Simulation summary

compound & case & theory & remark & result \\
\hline
α-cristobalite SiO2(101) with 4.9 single silanols per nm² & O atom (in C4H11O3Si; bonded to C and Si; accepting an H bond from O) of the adsorbed product of the step O-Si(OEt)3* + H2O → O-Si(OH)(OEt)2* + EtOH (earlier: Si(OEt)4 binds at O-H and loses OEt as EtOH), coverage 0.61 per nm² & HSE06 ΔSCF on r2SCAN+rVV10 geometries & its lab check passed, but had no case like this; the product may have lower forms & O 1s binding energy (referenced to the vacuum level of the adsorbate-free surface, calibrated to one measured line) 538.18 eV; O 1s BE shift from the substrate signal 0.23 eV \\
amorphous InGaZnO4 with an areal OH density of 6.9 groups/nm² & reaction O-H* + Si(OEt)4 → O-Si(OEt)3* + EtOH (first ligand exchange), A = 1.16 nm² per surface cell & transition-state theory on r2SCAN+rVV10 & this method missed its lab check on barriers; a more strongly bound state lies off this path; one patch of a glass that a learned potential made & log₁₀ of the first-order rate constant for reaction from the adsorbed state, in s⁻¹, at 100 °C 4.1; log₁₀ of the first-order rate constant for reaction from the adsorbed state, in s⁻¹, at 200 °C 5.8; log₁₀ of the first-order rate constant for reaction from the adsorbed state, in s⁻¹, at 300 °C 6.9; log₁₀ of the first-order rate constant for reaction from the adsorbed state, in s⁻¹, at 400 °C 7.6 \\